Computed values

OH-terminated amorphous SiO2 (4.1 OH nm⁻²), reaction O-H* + HfCl4 → O-HfCl3* + HCl at a full inhibitor layer of dichlorodimethylsilane (bound by SiMe2Cl2 + H* → SiC2H6Cl* + HCl; 2.8 per nm²), 1.45 nm² cell by r2SCAN+rVV10 (remark: one patch of a glass that a learned potential made; the slab has a lower form) → QTAIM charge of the reacting O atom at the transition state -1.50 e, QTAIM charge of the reacting H atom at the transition state 0.48 e, QTAIM charge of the reacting Hf atom at the transition state 2.50 e, QTAIM charge of the reacting Cl atom at the transition state -0.49 e
hydroxylated monoclinic HfO2(-111), with 2.3 terminal OH and 2.3 bridging OH per nm², surface Hf atom (bonded to 6 O, and to Cl of the adsorbate; 1.6 Å below the adsorbate-free surface's top heavy atom; one of 3 alike) beside reacted SiCl4 (split into Cl3Si (on Hf and O) and Cl (on Hf)), coverage 0.76 per nm² by r2SCAN+rVV10 (remark: other products may be lower) → smallest bond length d(Hf–O) 1.98 Å, d_max(Hf–O) 2.35 Å, hafnium–chlorine bond distance to the adsorbate 2.70 Å
third intermediate in the aqueous cleavage of the Si-N bond of Si(NH2)(OH)2-NHSiH3 (a cluster model of silicon nitride) by HF2⁻, 3 further explicit waters, etchant at 1 mol/L, associative path; at this point: adduct by B3LYP-D4/C-PCM → Si–N_LG distance (LG: leaving group) 2.011 Å, d(Si–F) of the new bond 1.656 Å, bond angle between the newly attached and departing groups 86 degrees
amorphous InGaZnO4 of low density (5.53 g/cm³), H atom (neighbours Ga at 1.58 Å (which has 3 O), In at 2.35 Å (4 O); nearest O at 2.51 and 2.53 Å) at an O vacancy holding one H (charge +1; as H on metal; the missing O was bonded to 1 In, 2 Ga and 1 Zn; nearest metals Ga at 1.7 Å, In at 2.5 Å, Ga at 2.6 Å, Zn at 2.7 Å and Ga at 3.4 Å) by HSE06 on r2SCAN geometries (remark: such values missed their lab check, which had only other elements; a learned potential made the glass) → ²H quadrupole coupling C_Q (eQV_zz/h) 0.065 MHz, EFG asymmetry parameter η 0.29
hcp ruthenium, vacancy-assisted diffusion of substitutional Nb on Ru sites, path: the lowest for long-range travel by PBEsol (remark: a rival form or path lies close; this method missed its lab check) → lowest principal value of the elastic dipole difference, saddle point minus orientation-averaged ground state (positive = expansive) 0.5 eV, middle eigenvalue of ΔP = P_saddle − ⟨P_ground state⟩, with ⟨ ⟩ the average over orientations (positive for lattice expansion) 6.8 eV, largest principal value of the saddle-point elastic dipole tensor relative to the orientationally averaged ground-state dipole tensor (positive for lattice expansion) 11.0 eV
F–Si(100)(2×1) with one Si–F bond per dimer atom, C atom (in C5H5N; bonded to H, C and N) of reacted pyridine (inserted into a surface Si-Si bond), coverage 0.85 per nm² by HSE06 ΔSCF on r2SCAN+rVV10 geometries (remark: other products may be lower) → C 1s binding energy (referenced to the vacuum level of the adsorbate-free surface, calibrated to one measured line) 291.00 eV
CaCu5-type LaCu5 (P6/mmm) by r2SCAN with spin–orbit coupling + Boltzmann transport (remark: the same calculation in r2SCAN missed its lab check; the phonons aren't converged) → electron-phonon resistivity at 673 K along [100] 77.5 micro-ohm cm, ρ_c(673 K), phonon-limited 34.1 micro-ohm cm, phonon-limited electrical resistivity at 673 K, averaged over directions 54.4 micro-ohm cm
substitutional Al on W sites at the (114)[1-10] symmetric tilt grain boundary of C11b-WSi2, substituting for W 0.6 Å from the boundary plane, one solute atom per 0.82 nm² by r2SCAN (remark: not checked against measurements) → solute segregation energy, referenced to a substitutional site in bulk WSi2 (negative values favour segregation) -2.02 eV
ordered PbZr0.5Ti0.5O3 (R3m), N_i center by r2SCAN with HSE06 band edges (remark: a lower state may be missing; the host's gap is unsure) → (0/+3) defect level above the top of the valence band 1.45 eV, (0/+3) defect level below the bottom of the conduction band 2.43 eV, (-1/0) defect level above the top of the valence band 1.71 eV, (-1/0) defect level below the bottom of the conduction band 2.17 eV
HCl* → Cl* + H* on CO-precovered Ir(111) (5.8 CO/nm²), 1.03 nm² cell by optB88-vdW//rev-vdW-DF2 (remark: not checked against measurements) → surface reaction energy ΔE, each adsorbate in its own cell -0.87 eV
periclase (magnesium oxide), Pt_Mg center, charge +2, no free-carrier scattering, 1e20 defects/cm³ by r2SCAN + T-matrix and Boltzmann transport (remark: this method missed its lab check on dopants that give free carriers) → average phonon-defect scattering rate at 2 THz due to the mass difference only 12 ns⁻¹, average phonon-defect scattering rate at 3 THz due to the mass difference only 530 ns⁻¹, average phonon-defect scattering rate at 4 THz due to the mass difference only 180 ns⁻¹, average phonon-defect scattering rate at 6 THz due to the mass difference only 46 ns⁻¹, average phonon-defect scattering rate at 8 THz due to the mass difference only 27 ns⁻¹, average phonon-defect scattering rate at 12 THz due to the mass difference only 22 ns⁻¹
pristine cobalt (0001) substrate, F atom (bonded to 3 Co of the surface; one of 3 alike) of reacted NF3 (split into N (on Co) and 3 × F (on Co)), coverage 1.19 per nm² by RPBE ΔSCF on r2SCAN+rVV10 geometries (remark: not checked against measurements; other products may be lower) → chemical shift of the fluorine 1s binding energy relative to fluorine bonded to nitrogen in NF3 vapour, corrected by adding the work function of the adsorbate-free surface -6.09 eV
amorphous In-Ga-Zn oxide (In:Ga:Zn = 1:3:2), O atom (bonded to 1 Ga and 3 Zn at 1.85 to 2.16 Å), defect-free, quenched sample 1 by r2SCAN (remark: such values missed their lab check; a learned potential made the glass) → NQCC C_Q for ¹⁷O -2.41 MHz, EFG asymmetry parameter η 0.67
a-GaZnO (Ga:Zn = 1:1), Ga atom (with a share of the trapped electrons; neighbours O at 1.82, 1.88 and 1.91 Å; nearest metal Zn at 2.57 Å; 1.77 Å from the defect) at an O vacancy (charge 0; the missing O was bonded to 2 Ga and 2 Zn; nearest metals Zn at 1.7 Å, Ga at 1.8 Å, Ga at 1.8 Å, Zn at 2.6 Å and Zn at 3.1 Å) by r2SCAN (remark: a learned potential made the glass) → change in atomic-sphere s occupancy Δn_s (same atom, with the defect minus without) 0.06
clean (110) surface of molybdenum, MoO2Cl2 adsorbed on a full inhibitor layer of butanal (bound by butanal → C4H7O* + ½ H2; 5.9 per nm²), 1.54 nm² cell by r2SCAN+rVV10 (remark: not checked against measurements; it binds more strongly between the inhibitors; the adsorbed precursor is ionized, so this holds only at about one per cell) → molecular adsorption energy (negative if bound) -0.73 eV
β-Si3N4(0001) surface with OH and NH densities of 6.0 and 6.0 nm⁻², respectively, reaction O-H* + Hf(NMe2)4 → O-Hf(NMe2)3* + HNMe2 (Hf(NMe2)4 = tetrakis(dimethylamido)hafnium) at a full inhibitor layer of (dimethylamino)trimethylsilane (bound by SiMe3(NMe2) + H* → SiC3H9* + C2H7N; 2.0 per nm²), less one molecule per cell,, 1.50 nm² cell, gas at 10 Pa by transition-state theory on HSE06-D3(BJ)//r2SCAN+rVV10 (remark: not checked against measurements; from a constrained structure, not a true saddle; the slab has a lower form; with estimated vibrations) → log10(net TOF / s⁻¹) at 150 °C, without competing reactions 4.1, log10(net TOF / s⁻¹) at 250 °C, without competing reactions 4.1, log10(net TOF / s⁻¹) at 350 °C, without competing reactions 4.0
the reaction CH3CH* → CH3* + CH* on Si-terminated C49-TiSi2(021) (axes a < c < b) by rev-vdW-DF2 (remark: this method missed its lab check) → reaction barrier measured from the adsorbed reactant 1.74 eV
W(CO)6 adsorbate on dimerized Si0.5Ge0.5(100), 2×1 reconstruction, every dimer atom carrying exactly one H, coverage 0.82 per nm², intact by HSE06-D3//r2SCAN+rVV10 (remark: not checked against measurements; one random arrangement of the alloy) → ΔE_ads (negative means binding) -0.59 eV
4H-silicon carbide, Si_C-H_i pair, 4H polytype, charge 0, spin 1/2, on the hexagonal site of C, about Cs symmetry, nucleus: Si with 1 H at 1.66 Å and 4 Si at 2.15 to 2.19 Å, part of the defect, 1.66 Å from the atom with the most spin by DD-PBE0 on HSE06 geometries (remark: this charge is never the stable one; the isotropic part lacks core polarization) → ²⁹Si isotropic hyperfine coupling constant -36.1 MHz, anisotropic ²⁹Si hyperfine constant b (A∥ = a + 2b) -10.8 MHz
palladium (Fm-3m), 1/6[11-2](111) slip by r2SCAN (remark: not checked against measurements) → unstable stacking energy, atoms relaxed only perpendicular to the fault plane 229 mJ/m², u_max/u_slip on the γ-line, with relaxation only perpendicular to the slip plane 0.6, maximum restoring stress, relaxation along the plane normal only 3.76 GPa, generalised stacking fault energy at complete slip, with relaxation restricted to the normal direction 161 mJ/m²
wurtzite-type Al0.67Sc0.33N(0001) capacitor with Al-terminated RhAl(001) electrodes at zero bias, 8 cation planes thick, ordered alloy with zigzag chains of the rarer cation, CsCl-type RhAl strained to fit the film, abrupt single-domain model by r2SCAN+rVV10 (remark: not checked against measurements) → principal strain ε_min of the electrode constrained to the film lattice (negative if compressive) -5.3 %, principal strain ε_max of the electrode constrained to the film lattice (negative if compressive) -1.1 %
conversion of the ring species cyclo[C(CHCH2)CHCHCHCH]* to cyclo[C(CHCH)CHCHCHCH]* with release of H* onto Rh(211) by rev-vdW-DF2 (remark: not checked against measurements) → surface reaction energy ΔE, each adsorbate in its own cell 0.24 eV
Zn-Zr co-doped wurtzite AlN with 25% Zn and 25% Zr on the cation sites, stress-free, one quasi-random Al24Zn12Zr12N48 cell by r2SCAN+rVV10 → average AIM (Bader) charge of Al 2.49 e, average AIM (Bader) charge of Zn 1.09 e, average AIM (Bader) charge of Zr 2.30 e, average AIM (Bader) charge of N -2.09 e
gas-phase reaction Si(tBu)F3 → SiF3 + tBu by a collision-limit estimate on CCSD(T)//PBE0-D3(BJ) (remark: not checked against measurements) → log10 of the upper limit to the high-pressure-limit rate constant (s⁻¹) at 200 °C -22.3, log10 of the upper limit to the high-pressure-limit rate constant (s⁻¹) at 300 °C -14.8, log10 of the upper limit to the high-pressure-limit rate constant (s⁻¹) at 400 °C -9.6